Simulation summary

r²SCAN+rVV10 run on a free-standing (011) film of 8 cation layers cut from monoclinic (P21/c) ZrO2, with 3 × (O replaced by 2 F) on each face per 38 Å² cell (remark: not checked against measurements) finished: surface stress along the 5.13 Å cell edge (tensile positive) = 0.63 N/m, surface stress in the in-plane direction orthogonal to the 5.13 Å edge of the surface cell (positive values tensile) = -0.86 N/m, unsigned shear surface stress along the cell's 5.13 Å side = 1.94 N/m